{"compound": "P63/mmc Zr(0001) on Fd-3m ZnGa2O4(111)", "method": "r2SCAN+rVV10", "minimum interfacial distance [angstrom]": 2.16, "interface dipole potential [eV]": 2.05}